First-principles data

Task: estimate the r2SCAN result for Ge-site Mo (Mo_{Ge}) in argutite (GeO2) (1 of 8 replaced) (remark: doubtful: two programs disagree under PBEsol).
Answer: highest spin magnetic moment among all atomic sites 1.206 μB

Task: estimate the r2SCAN result for SrAu4CuGa2 [R-3m].
Answer: electronic DOS in a window of about ±0.4 eV centered on the Fermi energy 0.330 states/eV per atom